Computed values

cesium thallium selenide CsTlSe (P4/nmm) by HSE06 hybrid DFT (remark: doubtful) => hole effective mass (harmonic mean over directions) 1.416 m₀